{"compound": "Cu at the Σ3 (112)[1-10] coherent twin boundary in bcc W", "system": "1.36 solute atoms per nm²", "method": "PBEsol", "remark": "the same calculation in r2SCAN missed its lab check", "segregation energy from its most stable site in bulk W (negative if bound) (most stable site) [eV]": -0.38}